{"compound": "OH on Se's site in free-standing monolayer 1T-HfSe2", "method": "HSE06", "remark": "depends on the cell's size; one charge is never the lowest in HSE06 (negative U); such values missed their lab check", "ε(0/-) − Ev [eV]": 1.09, "Ec − ε(0/-) [eV]": 0.28, "(0/-1) transition level referenced to vacuum [eV]": -5.05}
{"compound": "tetragonal (P42/nmc) Hf0.5Zr0.5O2 with Al on 6.25% of the cation sites, Sc on 6.25% of the cation sites and compensating vacancies on 3.12% of the O sites", "system": "stress-free, one quasi-random Hf14Zr14Al2Sc2O62 cell", "method": "r²SCAN+rVV10", "remark": "the tetragonal cell is distorted, and is tetragonal only on average", "volume per cation [Å^3]": 33.04}
{"compound": "indium aluminum arsenide (In3AlAs4)", "space_group": "P-43m", "system": "Ru interstitial (Ru_{i}), alloy with an ordered atomic arrangement", "method": "r²SCAN+rVV10 with HSE06 band edges", "remark": "a lower state may be missing", "maximum stable charge state [e]": 2, "lowest charge state that is stable [e]": 0.00}
{"compound": "C", "space_group": "Fd-3m", "system": "Ge on C's site next to a vacancy of C, in its lowest form at each charge", "method": "DD-r²SCAN", "minimum principal component of the elastic dipole tensor for q = 0 (positive = expansive) [eV]": -14.1, "intermediate eigenvalue of the elastic dipole tensor in charge state 0 (positive for lattice expansion) [eV]": 30.0, "highest principal component of the elastic dipole tensor, P_max (charge state 0, positive for expansion of the host) [eV]": 30.0}
{"compound": "rutile tin dioxide", "space_group": "P42/mnm", "system": "Ir dopant on a Sn site (Ir_{Sn})", "method": "DD-RSH-CAM", "remark": "a charge may not be stable; the carriers may be the host's own", "maximum stable charge state [e]": 3}
{"compound": "SiHMe3 adsorbed on α-cristobalite SiO2(101) with 2.4 OSiMe3 and 2.4 OH per nm²", "system": "coverage 0.61 × 10¹⁴ cm⁻², molecular state", "method": "HSE06-D3//r²SCAN+rVV10", "remark": "not checked against measurements; distant slab atoms move, so it may depend on the cell's size; one of several forms of this termination", "E_ads (negative for stable adsorption) [eV]": -0.45}
{"compound": "surface reaction CH3NHC_ads → CH3NC_ads + H_ads on single-crystal Ru(0001)", "method": "optB88-vdW//rev-vdW-DF2", "remark": "not checked against measurements", "reaction energy with each species adsorbed separately [eV]": 0.16}
{"compound": "wurtzite-type GaN with magnesium substituted on 4.17% and silicon on 4.17% of the cation sites", "system": "stress-free, single Ga44Mg2Si2N48 special quasirandom structure, collective polarization reversal through the hexagonal-BN-like intermediate", "method": "r²SCAN+rVV10", "average anion displacement during polarization switching, measured against the cations [Å]": 1.272, "effective charge of an anion over its travel [e]": -2.97}
{"compound": "amorphous In-Ga-Zn oxide (In:Ga:Zn = 3:1:1)", "system": "In atom (bonded to 6 O; 3.43 Å from the defect) at an O vacancy (charge +2; the missing O was bonded to 3 In; nearest metals In at 2.2 Å, In at 2.2 Å, In at 2.7 Å, In at 3.4 Å and In at 3.6 Å)", "method": "HSE06 on r²SCAN geometries", "remark": "such values missed their lab check, which had only other elements; a learned potential made the glass; includes a lasting rearrangement of the glass", "QCC C_Q for In-115 [MHz]": 177}
{"compound": "dissociation of adsorbed SiH3SiH2SiH2 into adsorbed SiH2SiH2 and SiH3 on the Si-terminated Mo5Si3(110) surface", "method": "rev-vdW-DF2", "remark": "this method missed its lab check; a bond is so stretched that an adsorbate may be little more than its pieces", "Ea from the adsorbed reactant [eV]": 0.22}
{"compound": "amorphous mixed oxide of indium, gallium and zinc in the atomic proportions 2:1:1", "system": "O atom (bonded to 3 In and 1 Zn; 3.13 Å from the defect) at an O vacancy (charge 0; the missing O was bonded to 2 In and 2 Zn; nearest metals Zn at 1.6 Å, In at 1.9 Å, In at 2.2 Å, Zn at 2.4 Å and In at 3.5 Å)", "method": "r²SCAN", "remark": "not checked against measurements; a learned potential made the glass; with the core hole its sign may differ", "initial-state contribution to the O 1s binding energy shift from the average over O atoms in the defect-free film [eV]": 0.45, "O 1s binding energy shift in the initial-state approximation, relative to the same atom without the defect [eV]": 0.34}
{"compound": "aqueous-phase Si–H hydrolysis by H2O in the SiH(SiH3)2-H cluster model of Si", "system": "+2 explicit H2O, pure H2O, direct, no adduct", "method": "PBE0-D3(BJ)/SMD//B3LYP-D4", "remark": "this method missed its lab check", "maximum Gibbs energy rise from the reactants or any minimum to a later transition state at 25 °C [kJ mol⁻¹]": 130.4, "log10 of the Eyring rate constant per bond (s⁻¹) in pure water at 25 °C": -10.1}
{"compound": "the gas-phase ion-pair formation e⁻ + Re(OH)4 → Re(OH)3⁺ + OH⁻ + e⁻", "method": "r²SCAN-D4//ωB97X-D3(BJ)", "remark": "not checked against measurements; a ground state's spin is unsure", "thermodynamic threshold energy at 0 K [eV]": 9.23}
{"compound": "an N dangling bond (backed by two Si and one Ga) near the interface of Si3N4 on the polar faces of GaN", "system": "1.5 Å into the amorphous Si3N4 from interface 1, the Ga face, (0001), of GaN against Si3N4, total charge 0, reaction: N• + H2 → N-H + H", "method": "HISS", "remark": "one path at one site in one model; the bonds that change differ from those named; the released atom ends up bonded, not free; not checked against measurements", "formation energy of the final state from the neutral dangling bond and gas-phase H2 [eV]": -0.92, "reaction energy at infinite separation of reactants and products [eV]": -0.55}
{"compound": "SiPh(OMe)3 adsorbed on bare RuO2(110)", "system": "coverage 0.85 per nm², intact", "method": "r²SCAN+rVV10", "remark": "the slab's magnetism is unchecked; the slab's magnetism is probably much exaggerated; at best metastable, as a reacted form is lower in r2SCAN+rVV10", "minimum O-Ru distance between adsorbate O and surface Ru [Å]": 2.19, "largest-magnitude change in Si-O bond length on adsorption (signed) [Å]": 0.052, "largest-magnitude change in C-O bond length on adsorption (signed) [Å]": 0.035, "largest-magnitude change in Si-C bond length on adsorption (signed) [Å]": -0.013}
{"compound": "free-standing Hf0.5Zr0.5O2 slab (parent phase: polar orthorhombic Pca21, orientation: (100), cation layers: 6)", "system": "polar axis: c, cation order: alternating Hf/Zr planes, biaxial strain: -3%, adsorbates: none", "method": "PBEsol on r²SCAN+rVV10 geometries", "remark": "not checked against measurements", "surface energy γ (mean of both faces, relative to the equally strained crystal) [J/m^2]": 1.60, "E − E_bulk(monoclinic P21/c, unstrained) [meV per cation]": 524.0, "excess energy of the equally strained parent bulk over the zero-strain bulk monoclinic polymorph (P21/c) [meV per cation]": 124.8, "vacuum-level shift on going from the negatively to the positively polarised face [eV]": -0.16}
{"compound": "bare Cu(111)", "system": "tricarbonyl(trimethylenemethane)ruthenium adsorbed on a full inhibitor layer of 2,2,6,6-tetramethyl-3,5-heptanedione (enol) (bound by Hthd → C11H19O2* + ½ H2; 1.3 per nm²), less one molecule per cell,, 1.48 nm² cell, gas at 10 Pa", "method": "transition-state theory on r²SCAN+rVV10", "remark": "not checked against measurements; the inhibitors move aside, over an unknown barrier; with estimated vibrations", "log10 of the equilibrium site occupancy (fraction of sites) by the intact molecule at 250 °C, neglecting reactions": -1.0}
{"compound": "intermetallic Al3Lu", "space_group": "Pm-3m", "system": "interstitial Lu (Lu_{i})", "method": "RPBE", "remark": "not checked against measurements; its lowest form is Lu on Al's site plus Al interstitial", "effective defect formation energy in the stoichiometric compound at 300 °C [eV]": 3.06, "E_bind (positive if bound) for Lu on Al's site and Al interstitial [eV]": 0.45}
{"compound": "B1 yttrium bismuthide", "system": "cell and coordinates from the r²SCAN meta-GGA", "method": "r²SCAN + Boltzmann transport with a constant relaxation time", "remark": "this method missed its lab check on Hall coefficients for a constant mean free path; without dispersion, so weakly bound layers or chains may lie too far apart; the mean Hall coefficient's sign depends on the scattering that is assumed", "normal Hall coefficient at 295 K (low field, negative for n-type conduction) [×10⁻¹⁰ m³/C]": 18.2}
{"compound": "CuAu-ordered GaAlAs2", "space_group": "P-4m2", "system": "Zr dopant on an Al site (Zr_{Al}), ordered alloy, under the most favorable growth conditions for the defect, Δμ_Zr = -1.85 eV and Δμ_Al = -0.42 eV relative to the elemental phases", "method": "r²SCAN with HSE06 band edges", "remark": "not checked against measurements", "defect formation energy at the valence band maximum (q = +1) [eV]": 1.31, "defect formation energy at the valence band maximum (q = 0) [eV]": 2.55, "defect formation energy at the valence band maximum (q = -1) [eV]": 4.44, "defect formation energy at the valence band maximum (q = -2) [eV]": 7.10, "defect formation enthalpy with the Fermi energy at midgap [eV]": 2.24}
{"compound": "SiCH3 on Si-terminated TiSi(210) (b < c < a setting)", "method": "r²SCAN+rVV10//rev-vdW-DF2", "remark": "the same calculation in rev-vdW-DF2 missed its lab check", "E_form (ref. CH4(g), SiH4(g), H2(g)) [eV]": 0.29}
{"compound": "wurtzite AlN", "space_group": "P63mc", "system": "C on N's site, charge 0, spin 1/2, about Cs symmetry, nucleus: Al with 3 N at 1.87 to 1.92 Å and 1 C at 1.95 Å, 1.95 Å from the atom with the most spin, mean of 2 alike", "method": "HSE06", "remark": "the isotropic part lacks core polarization", "²⁷Al principal hyperfine constant Aii (smallest in magnitude) [MHz]": 5.08, "aluminum-27 A-tensor principal value ranked second by magnitude [MHz]": -11.3, "largest-magnitude principal component of A(²⁷Al) [MHz]": -12.4}
{"compound": "gas-phase dissociative ionization e⁻ + FeCpCl → FeCl⁺ + Cp + 2 e⁻", "method": "ωB97M-V//ωB97X-D3(BJ)", "remark": "not checked against measurements", "thermodynamic threshold energy at 0 K [eV]": 11.73}
{"compound": "low-density amorphous InGaZnO4 (5.53 g/cm³)", "system": "Ga atom (bonded to 5 O; 3.40 Å from the defect) at an O vacancy holding one H (charge -1; as H on metal; the missing O was bonded to 1 Ga and 2 Zn; nearest metals Zn at 1.8 Å, Zn at 2.5 Å, Ga at 2.7 Å, Zn at 3.4 Å and Ga at 3.8 Å)", "method": "r²SCAN", "remark": "not checked against measurements; a learned potential made the glass; metals trap two of the electrons, and in HSE06 such forms are almost never as stable as charge +1; without the cell's charged background, about 0.2 eV higher per unit of positive charge; with the core hole its sign may differ", "initial-state contribution to the Ga 1s binding energy shift from the average over Ga atoms in the defect-free film [eV]": -0.19, "Ga 1s binding energy shift in the initial-state approximation, relative to the same atom without the defect [eV]": 0.03}